La4PdPt3Ge4N4 (space group I-42m) | PBEsol | theoretical density 9.626 g/cm3 | ⟨dNN⟩ 2.141 Å | lattice parameter a 5.591 Å | c 17.59 Å | average distance d_avg from Pd to the 8 nearest atoms 2.628 Å | average distance d_avg from Pt to the 8 nearest atoms 2.637 Å
tetragonal CaRuFeP2 (space group I-4m2, No. 119) | HSE06 | mean density of states in a window of roughly ±0.4 eV centred on EF 0.242 states/eV per atom
trigonal MgZn2N2 (space group P-3m1, No. 164), (10-11) face, 5.1 Å film | HSEsol | ionisation energy 4.27 eV
tetragonal MgRh2Ni (space group I-4m2, No. 119), neutral Mg_{Ni} defect, 32-atom cell, from the pure elements | WC (remark: doubtful: it includes the strain energy of another functional's geometry) | energy of formation -0.12 eV
rhombohedral RbGdO2 (space group R-3m, No. 166) | HISS | maximum local spin moment 6.937 μB
orthorhombic Ga2B4AsSb5 (space group Pmm2, No. 25) | r2SCAN | lattice parameter a 3.838 Å | cell parameter along the b axis 11.62 Å | c 5.528 Å | theoretical density 5.836 g/cm3 | ⟨dNN⟩ 2.307 Å | average distance d_avg from B to the 4 nearest atoms 2.306 Å
monoclinic LaFeSi2 (space group P2_1/m, No. 11), neutral Fe_{Si} defect (3-fold site), 32-atom cell | PBEsol | mean density of states in a window of roughly ±0.4 eV centred on EF 0.671 states/eV per atom | degree of spin polarisation around EF -4.33 % | total spin moment per cell 1.975 μB | maximum local spin moment 1.904 μB
tetragonal CaLa2ThN4 (space group I4/mmm, No. 139) | r2SCAN | electron band mass 0.35 m0
In6PSb5 (space group C2/m), (110) surface, 7.9 Å film | MACE-MPA-0 (machine-learned potential) | γ_surf 0.18 J/m^2
LaPd9In2 (space group P4/mmm) | HSE12s | mean density of states in a window of roughly ±0.4 eV centred on EF 0.327 states/eV per atom
tetragonal Rh8Pd (space group I4/mmm, No. 139), (100) face, 8.0 Å film | rVV10 (remark: doubtful: it includes the strain energy of another functional's geometry) | γ_surf 2.68 J/m^2
TaTi2C3 (space group P-3m1), (10-10) surface, 10.7 Å film | optB88-vdW | mean density of states in a window of roughly ±0.2 eV centred on EF 0.307 states/eV per atom